[LDA] tetragonal Zr₂CN (#123), (110) surface plane, 11.5 Å thick film (remark: doubtful: it includes the strain energy of another functional's geometry): surface energy = 1.81 J/m²
[PBEsol] LaPt2Si2 (P4/nmm), (110) surface, 8.5 Å film: surface energy = 1.37 J/m²
[PET-OMAD-S (machine-learned potential)] orthorhombic TiTa₂Si₆ (#21), (001) surface plane, 19.7 Å thick film: surface energy = 2.35 J/m²
[PBE] hexagonal Ti (titanium) (#191), (0001) surface plane, 12.1 Å thick film (remark: doubtful: it includes the strain energy of another functional's geometry): surface energy = 1.84 J/m² [expt.: Ti (phase not stated): mean surface energy 1.7 J/m² (high temperature, printed temperature unit doubtful)]
[PBE] trigonal ordered Hg₀.₅Zn₀.₅S (#156), (11-20) surface plane, 3.9 Å thick film (remark: doubtful: it includes the strain energy of another functional's geometry): surface energy = 0.14 J/m²
[PBEsol] monoclinic TiPdSi₂ (#11), (001) surface plane, 13.7 Å thick film: surface energy = 2.08 J/m²
[PBEsol+D3(BJ)] monoclinic BaSeS₃ (#11), (001) surface plane, 13.6 Å thick film (remark: doubtful: it includes the strain energy of another functional's geometry): surface energy = 0.42 J/m²
[MACE-MPA-0 (machine-learned potential)] karrooite (MgTi2O5) (Cmcm), (001) surface, 15.0 Å film: surface energy = 1.11 J/m²
[r2SCAN] tetragonal SrCu₂Sb₂ (#129), (100) surface plane, 4.6 Å thick film (remark: doubtful: it includes the strain energy of another functional's geometry): surface energy = 0.60 J/m²
[MACE-MPA-0 (machine-learned potential)] PtCrSb2 (P-3m1), (10-10) surface, 3.6 Å film: surface energy = 0.67 J/m²
[r2SCAN] PtSn4 (Ccce), (110) surface, 5.6 Å film: surface energy = 0.53 J/m²
[PET-OMat-S (machine-learned potential)] rock salt tin(II) telluride (#225), (001) surface plane, 12.5 Å thick film: surface energy = 0.11 J/m²
[SevenNet-0 (machine-learned potential)] rhombohedral ordered SnS₀.₄Se₀.₆ (#166), (11-20) surface plane, 6.3 Å thick film: surface energy = 0.33 J/m²
[PET-MAD-S 1.6 (machine-learned potential)] tetragonal TiHfCN (#123), (110) surface plane, 8.9 Å thick film: surface energy = 1.67 J/m²
[PET-OMat-S (machine-learned potential)] cubic AlSb (aluminum antimonide) (#216), (110) surface plane, 6.6 Å thick film: surface energy = 0.56 J/m²
[MACE-MPA-0 (machine-learned potential)] CsCl-type ruthenium monosilicide, (110) surface plane, 12.3 Å thick film: surface energy = 1.68 J/m²
[PBEsol] rhombohedral Mn₂NiAuSb₂ (#160), (11-20) surface plane, 4.3 Å thick film: surface energy = 1.03 J/m²
[PBEsol] orthorhombic TiMo (#65), (100) surface plane, 9.4 Å thick film: surface energy = 2.73 J/m²
[PBE] rock salt titanium nitride, (110) surface plane, 10.4 Å thick film (remark: doubtful: it includes the strain energy of another functional's geometry): surface energy = 2.66 J/m²
[MACE-MPA-0 (machine-learned potential)] RuAsP (Pmn21), (100) surface, 7.3 Å film: surface energy = 1.41 J/m²
[MACE-MPA-0 (machine-learned potential)] trigonal ordered Cd₀.₅Hg₀.₅S (#156), (11-20) surface plane, 8.3 Å thick film: surface energy = 0.20 J/m²
[PBEsol] HfTiN2 (P4/nmm), (100) surface, 7.8 Å film (remark: doubtful: it includes the strain energy of another functional's geometry): surface energy = 3.03 J/m²
[PBEsol+D3] trigonal ordered In₀.₅Ga₀.₅P (#156), (11-20) surface plane, 4.0 Å thick film (remark: doubtful: it includes the strain energy of another functional's geometry): surface energy = 0.75 J/m²
[PBE] monoclinic ordered W₀.₅Mo₀.₅Si₂ (#12), (100) surface plane, 15.6 Å thick film (remark: doubtful: it includes the strain energy of another functional's geometry): surface energy = 2.48 J/m²